First-principles data

Crystal  Symmetry  Functional  Remark  Enthalpy of formation [eV atom⁻¹]
Cs3AgTe  P63/m  WC  -  -0.67
PtGaAl₂  Cmcm, orthorhombic  HSE  -  -0.67
C₂Si₃  C2/m, monoclinic  PET-OMat-S (machine-learned potential)  -  0.29
Sr3CaRuN4  P1  r²SCAN+SOC  doubtful: it includes the strain energy of another functional's geometry  -0.62
SnGe₄Se₄Te  R3m, rhombohedral  r²SCAN+rVV10  -  -0.19
TiW₄  R3̄m, rhombohedral  HSE  -  -0.07
Sn₅Ge₂Pb₃  Imm2, orthorhombic  MACE-MPA-0 (machine-learned potential)  -  0.14
TiSi₂C₃  P3m1, trigonal  TM  -  -0.18